Computed values

Task: estimate the PBEsol result for SrSnN2 [I-42d, no. 122].
Answer: calculated E_gap 1.13 eV

Q: What does HSE06 give for ordered Ta0.6Nb0.4 [R-3m, no. 166]?
A: The calculated E_gap is 0.00 eV.